DFT results

- tetragonal Zr<sub>2</sub>LaKO<sub>6</sub> in P4/mmm, at 5 GPa: PBE0@PBE computed band-gap energy 5.7 eV